- Zn2HfZrN4 in P2/m: DFT-r2SCAN volume per atom 11.2 Å3/atom
- YGaI2Cl2 in P-1, under biaxial strain of -2% in the (001) plane: r2SCAN+rVV10 volume per atom 34.1 Å3/atom